| Formula | Symmetry | System | Method | Assured density-of-states mass of the electrons by G0W0 [mₑ] | Complexity factor of the electrons by G0W0 | Assured complexity factor of the electrons by G0W0 |
|---|---|---|---|---|---|---|
| Cs2Pd3PtSe6 | R-3m | start: r²SCAN, carriers: electrons | G0W0@r2SCAN | 2.22 | 4.8 | 4.8 |